[transition-state theory on rev-vdW-DF2//r2SCAN+rVV10] otherwise clean Si(001)-2×1, with its top three layers of Ge, reaction Cl* + H* → HCl(g) (recombinative desorption) at the two atoms of one dimer (Ge-Cl and Ge-H), 2.36 nm² cell (remark: r2SCAN+rVV10 missed its lab check on barriers): base-10 logarithm of the barrier-crossing rate constant in s⁻¹ at 400 °C = 1.7, base-10 logarithm of the barrier-crossing rate constant in s⁻¹ at 600 °C = 4.3, base-10 logarithm of the barrier-crossing rate constant in s⁻¹ at 800 °C = 6.0, base-10 logarithm of the barrier-crossing rate constant in s⁻¹ at 1000 °C = 7.2
[HSE06 at r2SCAN's lattice] corundum (aluminum oxide), germanium–hydrogen defect pair (Ge_Al–H_i), charge -1, C3 symmetry, local vibrational mode: the 2nd highest of 2, a bend or wag of H across its bonds to Ge and Al, 2-fold degenerate: harmonic wavenumber = 1177 cm^-1
[HISS] an O vacancy with added F near the interface of amorphous HfO2 on amorphous InGaZnO4, 1.1 Å into the amorphous HfO2 from interface 1 (remark: one site in one model; a nearby site is lower; a lower state of another sort isn't counted; a lower structure may be missing; includes a wider rearrangement of the stack; not checked against measurements): passivation reaction energy referenced to F2 molecules, with the Fermi level at mid-gap of amorphous InGaZnO4 (negative = exothermic) = -5.07 eV, DFT reaction energy of HF passivation with 1/2 H2 by-product, E_F at mid-gap in amorphous InGaZnO4 (negative values exothermic) = -2.03 eV
[RPBE on r2SCAN geometries] bare monoclinic HfO2(-111), one impact of a neutral 25 eV Ar atom, incident along the normal, on a line that passes 0.83 Å from O 1.0 Å below the top and 1.46 Å from Hf 1.5 Å below the top, slab at 0 K, at the moment of the greatest force on the projectile (remark: not checked against measurements; one trajectory, not a mean): P.E. w.r.t. the resting slab and a non-interacting projectile = 14.91 eV
[binary-encounter-Bethe (BEB) theory on Hartree-Fock orbitals with an ωB97M-V threshold] gaseous LaBr2, name: lanthanum dibromide (remark: not checked against measurements; Hartree-Fock's electronic state may differ from DFT's): Maxwellian-averaged ionization rate coefficient at an electron temperature of 2 eV = 2.2e-15 m³/s, Maxwellian-averaged ionization rate coefficient at an electron temperature of 3 eV = 9.5e-15 m³/s, Maxwellian-averaged ionization rate coefficient at an electron temperature of 5 eV = 3.9e-14 m³/s, Maxwellian-averaged ionization rate coefficient at an electron temperature of 10 eV = 1.4e-13 m³/s
[PBEsol] PbPdCa (Pnma), r2SCAN structure, axes b < a < c: areal ballistic conductance for transport normal to the (111) plane = 0.388 ×10¹⁵ S/m²
[r2SCAN+rVV10] α-cristobalite SiO2(101) at a single-silanol coverage of 4.9 groups/nm², etch step (*O)3Si(OCH3) + HCl(g) → (*O)2SiCl(OCH3) + *OH (HCl breaking the Si-O back bond), 1.63 nm² cell: E_HOMO − E_vac of the slab before reaction = -7.68 eV, lowest unoccupied level of the slab relative to the vacuum level before reaction = -1.42 eV, Δμ_⊥ per cell (initial surface → TS, outward positive) = -0.20 e Å
[HSE06] ZrO2 (P42/nmc), F on O's site: F–Zr nearest-neighbour bond length for charge +1 = 2.18 Å, fluorine displacement from the lattice site in the +1 charge state = 0.12 Å, F–Zr nearest-neighbour bond length for charge -1 = 2.13 Å, fluorine displacement from the lattice site in the -1 charge state = 0.45 Å
[LAK on r2SCAN geometries] a-InGaZnO (In:Ga:Zn = 3:1:1), O atom (bonded to 2 In and 1 Ga at 1.81 to 2.14 Å), defect-free, quenched sample 2 (remark: such values missed their lab check; a learned potential made the glass): ¹⁷O quadrupole coupling constant (C_Q) = 3.11 MHz
[RPBE on r2SCAN+rVV10 geometries] single magnesium atom on free-standing graphene with a V6 hexavacancy (one ring) (remark: the same calculation in r2SCAN+rVV10 missed its lab check): −ΔE_ads at the most stable site, relative to the free atom = 4.30 eV, energy at the most stable site relative to an adatom on the pristine sheet = -4.35 eV
[binary-encounter-Bethe (BEB) theory on Hartree-Fock orbitals with an ωB97M-V threshold] gaseous TiCpF, name: (cyclopentadienyl)fluorotitanium (remark: not checked against measurements; Hartree-Fock's electronic state may differ from DFT's): Maxwellian-averaged ionization rate coefficient at an electron temperature of 2 eV = 7.3e-16 m³/s, Maxwellian-averaged ionization rate coefficient at an electron temperature of 3 eV = 4.2e-15 m³/s, Maxwellian-averaged ionization rate coefficient at an electron temperature of 5 eV = 2.2e-14 m³/s, Maxwellian-averaged ionization rate coefficient at an electron temperature of 10 eV = 1e-13 m³/s
[HSE06] RhNbSi (Pnma), r2SCAN structure, axes b < a < c: areal ballistic conductance for transport normal to the (001) plane = 0.130 ×10¹⁵ S/m², areal ballistic conductance for transport normal to the (100) plane = 0.127 ×10¹⁵ S/m², areal ballistic conductance for transport normal to the (010) plane = 0.157 ×10¹⁵ S/m², areal ballistic conductance for transport normal to the (110) plane = 0.147 ×10¹⁵ S/m², areal ballistic conductance for transport normal to the (101) plane = 0.127 ×10¹⁵ S/m², areal ballistic conductance for transport normal to the (011) plane = 0.154 ×10¹⁵ S/m²
[HSE06] BiLa2O2 (I4/mmm), r2SCAN structure: areal ballistic conductance for transport normal to the (001) plane = 0.00800 ×10¹⁵ S/m², areal ballistic conductance for transport normal to the (100) plane = 0.282 ×10¹⁵ S/m², areal ballistic conductance for transport normal to the (110) plane = 0.363 ×10¹⁵ S/m², areal ballistic conductance for transport normal to the (101) plane = 0.271 ×10¹⁵ S/m², areal ballistic conductance for transport normal to the (111) plane = 0.356 ×10¹⁵ S/m²
[r2SCAN+rVV10] short-circuited TiN(111)/wz-Al0.67Sc0.33N(0001)/TiN(111) heterostructure with each electrode terminated by its Ti plane, 8 cation planes thick, ordered alloy with zigzag chains of the rarer cation, rock-salt TiN strained to fit the film, abrupt single-domain model, at the interface that the polarization points away from (remark: not checked against measurements; the electrode is strained by up to 5.6%): N(film)–Ti(electrode) contacts per unit interface area = 25.3 per nm², d_min(N_film–Ti_electrode) = 2.21 Å, ⟨d⟩ of N(film)–Ti(electrode) contacts = 2.30 Å, Al(film)–Ti(electrode) contacts per unit interface area = 14.5 per nm², d_min(Al_film–Ti_electrode) = 2.64 Å, ⟨d⟩ of Al(film)–Ti(electrode) contacts = 2.87 Å
[rev-vdW-DF2//r2SCAN+rVV10] otherwise H-covered 3C-SiC(001)-2×1, reaction C2H2(g) → C2H2* (addition to dangling bonds; one C atom bonds to each site) at the two atoms of one dimer (bare Si and bare Si), 1.52 nm² cell (remark: not checked against measurements): overall reaction energy, from the separated reactants to the product = -3.29 eV
[optB88-vdW//rev-vdW-DF2] SiCl2F adsorbed on Si-terminated hexagonal MoSi2(10-11) (remark: the same calculation in rev-vdW-DF2 missed its lab check): ΔE_f [HF(g)/SiH4(g)/HCl(g)/H2(g) reference] = -3.68 eV